| Formula | Space group | System | Method | Remark | Result |
|---|---|---|---|---|---|
| rhombohedral In2Ga3Al2P7 | R3m | +0.75% uniaxial strain along [1-100] | PBEsol | - | hole effective mass mh* harmonically averaged over directions 0.279 m_e; strain-induced change in total energy 0.413 meV/atom; σ (uniaxial, tension positive) 0.858 GPa |
| InTlF6 | R-3 | - | HSE06+BSE | - | ground-state direct-exciton binding energy 1.086 eV; energy of the lowest optically active exciton 3.740 eV; refractive index at 589 nm including excitonic effects 1.637 |
| tetragonal Fe6GaMg | P4/mmm | - | r2SCAN | - | average volume per atom 12.6 A^3/atom |
| monoclinic Ba2AlSnAs | P2_1/m | - | HSE06 | - | calculated minimum vertical band gap 0.814 eV |
| monoclinic Ga2Ge2O7 | C2/c | - | PBEsol | doubtful | hole effective mass mh* harmonically averaged over directions 7.321 m_e |
| Pd4AgAu2 | C2 | Imm2 order | SCAN+rVV10 | - | mean density of states in a window of roughly ±0.4 eV centred on EF 1.016 states/eV per atom |
| CrAs2 | Pnnm | - | PET-OMat-S (machine-learned potential) | not the ground state; without LO-TO splitting | top zone-centre optical mode 318 cm⁻¹ |
| Au2Al2C3 | R3m | - | LDA | - | mean density of states in a window of roughly ±0.2 eV centred on EF 0.411 states/eV per atom |
| ordered Hf0.8Zr0.2Se2 | - | free-standing 2D crystal, +3% biaxial strain in its plane | optPBE-vdW | - | ionisation energy 6.07 eV |
| monoclinic Ag2SnSbSe4 | P2/m | -1.2% biaxial strain in the (001) plane | v2-sregTM | - | calculated band gap 0.00 eV |
| L12 TiPd3 | Pm-3m | +1.2% biaxial strain in the (111) plane | LDA | - | wavenumber of the lowest-lying optical phonon at the Brillouin zone centre (negative if imaginary) 136.1 cm⁻¹ |
| Ag2GeSiTe4 | Fmm2 | +2% uniaxial strain along [001], other dimensions held | HSE06 | - | average distance from each atom to its closest neighbor 2.641 angstrom; min. Te–1NN distance 2.493 angstrom; maximum first-shell Te–neighbour separation r_max 2.950 angstrom |